Computed values

1. CrCuAsBr(11-20) slab (R3m), 3.7 Å thick film: PET-OMat-S (machine-learned potential) surface energy 0.12 J/m²
2. cadmoselite (cadmium(II) selenide), selenium-site arsenic, 1 in every 18 substituted: PBE (remark: doubtful) net spin moment of the cell 0.365 μB, largest spin moment on one atom 0.073 μB
3. ordered TaAs0.5P0.5(11-20) slab (P-6m2), 6.6 Å thick film: PBEsol mean distance to the nearest neighbour 2.482 Å, distance between the film's outermost nuclei 5.617 Å, shortest distance between two atoms 2.432 Å
4. ordered In0.5Al0.5N(010) slab (Cm), 5.0 Å thick film: r2SCAN electron affinity 4.24 eV
5. Ni3Co2Gd (Cmmm): PET-OMat-S (machine-learned potential) (remark: not the ground state) volume 13.8 Å³ per atom
6. Ga2CS (R3m), neutral gallium vacancy (4-fold site), 28 atoms per supercell: rSCAN (remark: doubtful: the moment doesn't fit the electron count, so bands are partly filled on this k-mesh) net spin moment of the cell 1.222 μB, largest spin moment on one atom 0.470 μB
7. CoNiB2 (Amm2), (110) surface, 6.2 Å film: PBE (remark: doubtful: it includes the strain energy of another functional's geometry) surface energy 1.78 J/m²
8. CuNbZrLi (Pmm2): PBE (remark: without LO-TO splitting) highest zone-center phonon 458 cm⁻¹